compound, case, method, remark, E_f at the most stable site (q = +1) [eV], "energy of formation at the most favourable site (charge -1, only the hydride included at -1) [eV]", "defect formation energy at the lowest-energy site (q = -1, OH beside two trapped electrons) [eV]"
interstitial H in amorphous InGaZnO4 of low density (5.24 g/cm³), "168-atom sample no. 2, Fermi level at the conduction band minimum, against ½H2", HSE06 (relaxed in HSE06), a learned potential made the glass; not checked against measurements, -0.70, 0.62, 0.00